Calculated properties

Task: estimate the vdW-DF2 result for FeIr₇ (space group Fm3̄m) (remark: not the ground state).
Answer: total magnetic moment per atom 0.46 μB per atom

Q: What does LDA+U give for UNI (space group P4/nmm)?
A: The total magnetic moment per atom is 0.67 μB per atom.

Q: What does DFT-PBEsol give for MnAu₅ (space group P6̄2m) (pressure: 3 GPa)?
A: The total magnetic moment per atom is 0.70 μB per atom.

Task: estimate the DFT-PBEsol result for MnCuPtAu (space group Pmmm).
Answer: total magnetic moment per atom 0.00 μB per atom

Task: estimate the DFT-r2SCAN result for HfIrPtNi (space group Pmmm) (in the TiIrPtNi lattice).
Answer: total magnetic moment per atom 0.15 μB per atom

Q: What does AM05+U+SOC give for CoPt₃O₆ (space group Cmmm) (pressure: 8 GPa) (remark: not the ground state)?
A: The total magnetic moment per atom is 0.30 μB per atom.

Q: What does WC give for VFeSb (space group P63/mmc) (remark: doubtful)?
A: The total magnetic moment per atom is 0.23 μB per atom.

Task: estimate the MS-B86bl result for PrRhSi (space group P4/nmm) (remark: 4f moments left out).
Answer: total magnetic moment per atom 0.05 μB per atom

Task: estimate the DFT-PBEsol result for CrGeS₂ (space group R3̄m) (in the CrSnS₂ lattice).
Answer: total magnetic moment per atom 0.70 μB per atom

Task: estimate the DFT-PBEsol result for Hf₂Co₃Al (space group Cmmm).
Answer: total magnetic moment per atom 0.27 μB per atom

Task: estimate the DFT-HSE06 result for CoSi2N2S2 (space group C2/m) (at 2 GPa).
Answer: total magnetic moment per atom 0.14 μB per atom

Q: What does PBEsol+SOC give for MoNi₃ (space group I4/mmm) (in the MoPt₃ lattice)?
A: The total magnetic moment per atom is 0.00 μB per atom.

Task: estimate the DFT (LDA) result for NiGaO₃ (space group P6₃/mmc) (-0.5% isotropic strain within the (112̄0) plane).
Answer: total magnetic moment per atom 0.20 μB per atom

Task: estimate the PBEsol+SOC result for TiFeO₃ (space group Amm2).
Answer: total magnetic moment per atom 0.80 μB per atom

Q: What does revTPSS give for BaRuPb₂O₆ (space group R3̄) (in the CaRuPb₂O₆ lattice)?
A: The total magnetic moment per atom is 0.14 μB per atom.

Task: estimate the DFT-HSE06 result for Er2CuAu (space group Fm-3m).
Answer: total magnetic moment per atom 1.52 μB per atom

Task: estimate the WC result for CsRb₂MnO₄ (space group I4̄).
Answer: total magnetic moment per atom 0.25 μB per atom

Q: What does DFT-PBEsol give for Mo₂Co₅Pt (space group Amm2)?
A: The total magnetic moment per atom is 0.16 μB per atom.

Task: estimate the WC result for Rh₂Au₃ (space group I4/mmm).
Answer: total magnetic moment per atom 0.28 μB per atom

Q: What does HISS give for Cu₂CdVS₂Se₂ (space group Fmm2) (in the Cu₂CdSnS₂Se₂ lattice)?
A: The total magnetic moment per atom is 0.12 μB per atom.

Q: What does BEEF-vdW give for CaFe₂Si₂ (space group Fmmm)?
A: The total magnetic moment per atom is 0.35 μB per atom.

Q: What does DFT-HSE06 give for CaCoOS (space group Cmc2₁)?
A: The total magnetic moment per atom is 0.00 μB per atom.

Task: estimate the DFT-r2SCAN result for Au2CrO2 (space group P-3m1) (on the lattice of Ag2CrO2).
Answer: total magnetic moment per atom 0.54 μB per atom

Task: estimate the DFT-r2SCAN result for MoNi (space group P4/mmm) (in the MoIr lattice) (remark: doubtful).
Answer: total magnetic moment per atom 0.46 μB per atom